Calculated properties

Compound	Symmetry	System	Method	Remark	Result
B19 PtV(001) slab	Pmma, #51	14.2 Å film	r2SCAN	-	work function 5.01 eV
Fr2KAgF6	Fm-3m	neutral F vacancy, 30-atom cell	PBEsol	-	density of states within about 0.4 eV of the Fermi energy 0.477 states/eV per atom
Al2CuNi2Ti	Amm2, #38	neutral Al-site vacancy (next to 4 Al, 2 Cu, 6 Ni and 2 Ti), 24-atom cell, from the pure elements	PET-OMAD-S (machine-learned potential)	-	formation energy 1.98 eV
Pt5Y2Si2	P4/mmm, #123	neutral Si-site vacancy, 36-atom cell, from the pure elements	r²SCAN+SOC	doubtful: it includes the strain energy of another functional's geometry	formation energy 2.29 eV
Sn2Pb3Cd5Se4Te6	C2, #5	-	r2SCAN	doubtful: the gap is so narrow that the bands may be inverted	electron effective mass 0.23 m0
CdFr2Se2	Ibam, #72	Hg on the Cd site, 1 in 6	PBEsol	-	calculated maximum bandgap in the neighbourhood of the Fermi energy 1.467 eV; calculated energy gap between occupied and unoccupied states 1.467 eV
Ca2MgPd2	Immm	(100) surface, 4.3 Å film	mBEEF	-	density of states within about 0.2 eV of the Fermi energy 0.430 states/eV per atom
Sn2Ti6O	Fm-3m, #225	neutral Sn-site vacancy, 36-atom cell, from the pure elements	r²SCAN+D3(BJ)-ATM	-	formation energy 3.14 eV
Au3Rh2NiAg6	Cmmm, #65	-	PBEsol	-	bulk elastic modulus 159 GPa
germanous oxide	Pca21, #29	freestanding sheet, 2 layers	HSEsol	-	calculated smallest direct gap 3.155 eV; directionally averaged hole effective mass (harmonic mean) 3.245 m0
Cu2Ge3O8	C2/m, #12	-	r2SCAN	not the ground state	volume 10.3 Å3/atom
Nb2BAs	P63/mmc, #194	Sn on the As site, 1 in 8	r²SCAN+SOC	-	density of states within about 0.4 eV of the Fermi energy 0.312 states/eV per atom
Pb6S2Se3Te	P-3m1, #164	-	PBEsol	-	calculated maximum bandgap in the neighbourhood of the Fermi energy 0.247 eV; calculated energy gap between occupied and unoccupied states 0.247 eV
HfTaNb2S8	-	Se substituting for S (next to 2 Nb and 1 Ta) in a sheet, 1 in 24	r2SCAN	-	ΔE_sub 0.37 eV
Sn2TaS3TeSe2	Cm, #8	-	r²SCAN+D3(BJ)	-	volume 25.3 Å3/atom
IrRu3	P-6m2, #187	Au on the Ru site (next to 3 Ir and 9 Ru), 1 in 27	r2SCAN	-	unit-cell edge length a 2.717 angstrom; unit-cell parameter c 8.618 angstrom; mean dopant-site bond length (CN = 12) 2.742 angstrom; ΔV_atom/V_atom 0.769 %
Ga3AlSe2S2	P3m1	neutral Al vacancy, 32-atom cell	r²SCAN+D4	doubtful	total magnetization of the cell 1 μB
Ti2ZrScP2	I4mm, #107	-	PBEsol	-	formation energy from the elements -1.25 eV/atom
OsCrTlO6(11-20) slab	P312, #149	5.1 Å film	EV93	-	net spin moment 0.11 μ_B/atom
NiPt5GeSi2	C2, #5	-	r2SCAN	-	density of states within about 0.4 eV of the Fermi energy 0.316 states/eV per atom
Ba4SbTe2Br	I4/mmm, #139	-	PBEsol	-	bulk elastic modulus 29 GPa
Al2Ga2SrBa	P4mm, #99	-	r2SCAN	-	density of states within about 0.4 eV of the Fermi energy 0.269 states/eV per atom
orthorhombic BaH4P2O8	-	neutral H-site vacancy (site 2 of 2), 60-atom cell	r2SCAN	-	total magnetization of the cell 1 μB; maximum atom-resolved spin moment 0.496 μB
Pb3O4	P42/mbc	Cr substituting for Pb (6-fold site), 1 in 12	MS1	doubtful: it includes the strain energy of another functional's geometry	ΔE_sub -2.87 eV
Al4Ag5	I4/mmm, #139	-	PET-OMat-S (machine-learned potential)	-	formation energy from the elements -0.05 eV/atom
AuYMg2(010) slab	Cmcm, #63	15.2 Å film	HSE06	-	density of states within about 0.2 eV of the Fermi energy 0.470 states/eV per atom
TbGa2	P6/mmm	(11-20) surface, 4.2 Å film	PBEsol	-	surface energy 1.35 J/m²
SnZn2GeAs4	I-4, #82	-	HSE06	-	electron effective mass 0.05 m0
K3InBr4	I4/mmm	(100) surface, 16.3 Å film	r²SCAN+D3(BJ)-ATM	-	surface energy 0.17 J/m²
NiCo2W(100) slab	I4/mmm, #139	5.4 Å film	HSE06	doubtful: it includes the strain energy of another functional's geometry	surface energy 3.55 J/m²
CuNiZr2(001) slab	P21/m, #11	11.9 Å film	HSE06	-	calculated bandgap energy 0.00 eV
NbTa2VC4(11-20) slab	R-3m, #166	6.2 Å film	r²SCAN+SOC	-	work function 4.13 eV